First-principles data

Within r2SCAN meta-GGA, the (001) surface plane of SrCoGe2O6 (space group C2/c) (10.5 Å thick layer) (remark: doubtful: the result may have an error that comes from the set-up or the analysis) is found to have a largest on-site spin moment of 2.634 μ_B.